DD-r²SCAN predicts that substitutional Cr on the Ti site in rutile titanium(IV) oxide (P4_2/mnm) (spin state with total moment 2 μB for defect charge 0 and 3 μB for defect charge -1) (remark: depends on the cell's size; such barriers missed their lab check, and real ones can be far lower) has a classical barrier to electron trapping by the defect in charge state 0, from configuration-coordinate curves of 0.47 eV and a Marcus barrier height for electron trapping at the defect with charge 0 of 0.58 eV.
r2SCAN gives substitutional Au on the Ti site in tetragonal strontium titanium trioxide (spin state with total moment 1 μB for defect charge -2 and 0 μB for defect charge -3) (remark: one charge is never the lowest (negative U); a lower electronic state was found; one vibration describes it poorly; depends on the cell's size; may include a distortion of the host itself; such barriers missed their lab check, and real ones can be far lower) a classical barrier to electron trapping by the defect in charge state -2, from configuration-coordinate curves of 0.53 eV, a Marcus barrier height for electron trapping at the defect with charge -2 of 0.12 eV, a ΔE_b for hole capture, q = -3 (classical, from potential energy curves along the configuration coordinate) of 0.07 eV and a Marcus barrier height for hole trapping at the defect with charge -3 of 0.02 eV.
DD-r²SCAN gives a pair made of substitutional Ga on the Zn site and a missing O atom in wurtzite zinc monoxide (P6_3mc) (spin state with total moment 1 μB for defect charge +2 and 0 μB for defect charge +1) (remark: one charge is never the lowest (negative U); the pair isn't bound at some charges; such barriers missed their lab check, and real ones can be far lower) a classical barrier to electron trapping by the defect in charge state +2, from configuration-coordinate curves of 0.25 eV, a Marcus barrier height for electron trapping at the defect with charge +2 of 0.13 eV and a Marcus barrier height for hole trapping at the defect with charge +1 of 0.01 eV.
r2SCAN gives substitutional Y on the Ge site in alpha-quartz germanium(IV) oxide (P3_121) (spin state with total moment 1 μB for defect charge 0 and 0 μB for defect charge -1) (remark: the same atoms are lower as another defect; one vibration describes it poorly; from an extrapolated curve; such barriers missed their lab check, and real ones can be far lower) a ΔE_b for hole capture, q = -1 (classical, from potential energy curves along the configuration coordinate) of 0.11 eV.
HSE06 gives a pair made of substitutional Sc on the Al site and a missing Al atom in wurtzite aluminium nitride (P6_3mc) (spin state with total moment 2 μB for defect charge -1 and 1 μB for defect charge -2) (remark: the carrier changes its orbital on the way; from an extrapolated curve; such barriers missed their lab check, and real ones can be far lower) a ΔE_b for hole capture, q = -2 (classical, from potential energy curves along the configuration coordinate) of 1.38 eV.
HISS gives a pair made of Si on the N site and a H interstitial defect in β-trisilicon tetranitride (P6_3/m) (N site with 3 Si ligands, mean bond length 1.74 Å, net spin moment 1 μB when the charge is -1 and 0 μB when it is -2, metastable geometry at charge -2) (remark: one charge is never the lowest (negative U); the pair isn't bound at some charges; such barriers missed their lab check, and real ones can be far lower) a classical barrier to electron trapping by the defect in charge state -1, from configuration-coordinate curves of 0.03 eV and a Marcus barrier height for electron trapping at the defect with charge -1 of 0.02 eV.
HISS gives a pair made of substitutional F on the O site and substitutional S on the O site in alpha-quartz silicon(IV) oxide (P3_221) (net magnetization 1 μB (q = 0), 0 μB (q = -1), metastable geometry for q = -1) (remark: one charge is never the lowest (negative U); one vibration describes it poorly; such barriers missed their lab check, and real ones can be far lower) a classical barrier to electron trapping by the defect in charge state 0, from configuration-coordinate curves of 0.20 eV, a Marcus barrier height for electron trapping at the defect with charge 0 of 0.00 eV and a Marcus barrier height for hole trapping at the defect with charge -1 of 1.96 eV.
r2SCAN predicts that substitutional Sb on the Ga site in β-gallium sesquioxide (C2/m) (Ga site with 6 O ligands, mean bond length 2.00 Å, net spin moment 0 μB when the charge is +2 and 1 μB when it is +1) (remark: one charge is never the lowest (negative U); the host also self-traps holes; such barriers missed their lab check, and real ones can be far lower) has a ΔE_b for hole capture, q = +1 (classical, from potential energy curves along the configuration coordinate) of 0.49 eV.
HISS gives substitutional C on the O site in α-aluminum(III) oxide (R-3c) (net magnetization 1 μB (q = +5), 0 μB (q = +4), metastable geometry for q = +4) (remark: it has rearranged away from the named sites; one charge is never the lowest (negative U); the same atoms are lower as another defect; an unsure charge correction; such barriers missed their lab check, and real ones can be far lower) a ΔE_b for hole capture, q = +4 (classical, from potential energy curves along the configuration coordinate) of 0.14 eV and a Marcus barrier height for hole trapping at the defect with charge +4 of 0.14 eV.
HSE06 gives substitutional La on the Zr site in zircon-type ZrSiO4 (spin state with total moment 1 μB for defect charge 0 and 0 μB for defect charge -1) (remark: the carrier changes its orbital on the way; depends on the cell's size; from an extrapolated curve; such barriers missed their lab check, and real ones can be far lower) a ΔE_b for hole capture, q = -1 (classical, from potential energy curves along the configuration coordinate) of 0.11 eV.
HSE06 predicts that a pair made of substitutional Ti on the Hf site and a H interstitial defect in monoclinic hafnium(IV) oxide (net magnetization 0 μB (q = +1), 1 μB (q = 0), metastable geometry for q = +1) (remark: the host also self-traps holes; such barriers missed their lab check, and real ones can be far lower) has a ΔE_b for hole capture, q = 0 (classical, from potential energy curves along the configuration coordinate) of 1.47 eV and a Marcus barrier height for hole trapping at the defect with charge 0 of 1.22 eV.
HISS predicts that Ir on Ga's site in zinc-blende GaAs (F-43m) (net spin 2 μB at charge 0 and 3 μB at charge -1) (remark: the spin is unsure; from an extrapolated curve; such barriers missed their lab check, and real ones can be far lower) has a ΔE_b for hole capture, q = -1 (classical, from potential energy curves along the configuration coordinate) of 0.84 eV.
DD-r²SCAN predicts that substitutional Na on the Mg site in magnesium monoxide (Fm-3m) (spin state with total moment 1 μB for defect charge 0 and 0 μB for defect charge -1) (remark: from an extrapolated curve; such barriers missed their lab check, and real ones can be far lower) has a ΔE_b for hole capture, q = -1 (classical, from potential energy curves along the configuration coordinate) of 0.00 eV and a Marcus barrier height for hole trapping at the defect with charge -1 of 0.00 eV.
HSE06 predicts that substitutional Sb on the La site in hexagonal lanthanum sesquioxide (spin state with total moment 0 μB for defect charge 0 and 1 μB for defect charge -1) (remark: one charge is never the lowest (negative U); from an extrapolated curve; such barriers missed their lab check, and real ones can be far lower) has a classical barrier to electron trapping by the defect in charge state 0, from configuration-coordinate curves of 0.26 eV and a Marcus barrier height for electron trapping at the defect with charge 0 of 0.21 eV.
HSE06 predicts that a pair made of substitutional Mg on the Hf site and a missing O atom in ordered Hf0.5Zr0.5O2 (Pc) (O site, CN = 2 Hf + 1 Zr, ⟨d⟩ = 2.11 Å, M = 1 μB (q = +1) and 0 μB (q = 0)) (remark: one charge is never the lowest (negative U); such barriers missed their lab check, and real ones can be far lower) has a classical barrier to electron trapping by the defect in charge state +1, from configuration-coordinate curves of 2.38 eV.
r2SCAN gives a pair made of substitutional Hf on the In site and a missing O atom in bixbyite diindium trioxide (Ia-3) (In site with 6 O ligands, mean bond length 2.19 Å, net spin moment 0 μB when the charge is +3 and 1 μB when it is +2) (remark: the pair isn't bound at some charges; from an extrapolated curve; such barriers missed their lab check, and real ones can be far lower) a classical barrier to electron trapping by the defect in charge state +3, from configuration-coordinate curves of 0.04 eV and a Marcus barrier height for electron trapping at the defect with charge +3 of 0.05 eV.
HISS gives a pair made of substitutional Li on the Zn site and substitutional Sn on the In site in indium gallium zinc oxide (P2/m) (ordered cation arrangement, at the In site with 6 O nearest neighbours, mean distance 2.19 Å, net magnetization 2 μB in charge state +2 and 1 μB in charge state +1) (remark: the pair isn't bound at some charges; from an extrapolated curve; such barriers missed their lab check, and real ones can be far lower) a classical barrier to electron trapping by the defect in charge state +2, from configuration-coordinate curves of 0.82 eV, a Marcus barrier height for electron trapping at the defect with charge +2 of 1.00 eV and a Marcus barrier height for hole trapping at the defect with charge +1 of 0.14 eV.
HSE06 predicts that Bi on Si's site next to Sb on Si's site in diamond cubic Si (Fd-3m) (net spin 1 μB at charge +1 and 0 μB at charge 0) (remark: it has rearranged away from the named sites; the pair isn't bound at some charges; one vibration describes it poorly; such barriers missed their lab check, and real ones can be far lower) has a ΔE_b for hole capture, q = 0 (classical, from potential energy curves along the configuration coordinate) of 0.57 eV.
r2SCAN predicts that a vacancy of Ge next to interstitial O in diamond-cubic Ge (Fd-3m) (net spin 1 μB at charge -1 and 0 μB at charge -2) (remark: such barriers missed their lab check, and real ones can be far lower) has a classical barrier to electron trapping by the defect in charge state -1, from configuration-coordinate curves of 0.02 eV, a Marcus barrier height for electron trapping at the defect with charge -1 of 0.02 eV and a Marcus barrier height for hole trapping at the defect with charge -2 of 0.24 eV.
HSE06 gives substitutional As on the Zr site in monoclinic zirconium(IV) oxide (spin state with total moment 1 μB for defect charge 0 and 0 μB for defect charge -1) (remark: one charge is never the lowest (negative U); the host also self-traps holes; such barriers missed their lab check, and real ones can be far lower) a ΔE_b for hole capture, q = -1 (classical, from potential energy curves along the configuration coordinate) of 0.29 eV and a Marcus barrier height for hole trapping at the defect with charge -1 of 0.10 eV.
r2SCAN predicts that a pair made of substitutional Mg on the Ga site and a missing Ga atom in wurtzite gallium mononitride (P6_3mc) (spin state with total moment 3 μB for defect charge -1 and 2 μB for defect charge -2) (remark: the spin is unsure; the pair isn't bound at some charges; from an extrapolated curve; such barriers missed their lab check, and real ones can be far lower) has a classical barrier to electron trapping by the defect in charge state -1, from configuration-coordinate curves of 0.34 eV and a ΔE_b for hole capture, q = -2 (classical, from potential energy curves along the configuration coordinate) of 0.67 eV.
HISS predicts that a missing Cd atom in zinc-blende cadmium(II) telluride (F-43m) (spin state with total moment 1 μB for defect charge -1 and 0 μB for defect charge -2) (remark: one charge is never the lowest (negative U); such barriers missed their lab check, and real ones can be far lower) has a classical barrier to electron trapping by the defect in charge state -1, from configuration-coordinate curves of 0.45 eV.
HISS gives N on the O site in disilicon dinitride oxide (Cmc2_1) (spin state with total moment 1 μB for defect charge 0 and 0 μB for defect charge -1) (remark: from an extrapolated curve; such barriers missed their lab check, and real ones can be far lower) a ΔE_b for hole capture, q = -1 (classical, from potential energy curves along the configuration coordinate) of 0.53 eV.
HISS predicts that substitutional O on the F site in cubic calcium difluoride (spin state with total moment 1 μB for defect charge 0 and 0 μB for defect charge -1) (remark: from an extrapolated curve; such barriers missed their lab check, and real ones can be far lower) has a ΔE_b for hole capture, q = -1 (classical, from potential energy curves along the configuration coordinate) of 1.44 eV.
HSE06 gives a pair made of C on the Si site and a F interstitial defect in 4H-carborundum (Si_h site, net magnetic moment 0 μB when the charge is +1 and 1 μB when it is 0) (remark: one charge is never the lowest (negative U); such barriers missed their lab check, and real ones can be far lower) a classical barrier to electron trapping by the defect in charge state +1, from configuration-coordinate curves of 0.13 eV, a Marcus barrier height for electron trapping at the defect with charge +1 of 0.17 eV, a ΔE_b for hole capture, q = 0 (classical, from potential energy curves along the configuration coordinate) of 0.87 eV and a Marcus barrier height for hole trapping at the defect with charge 0 of 0.64 eV.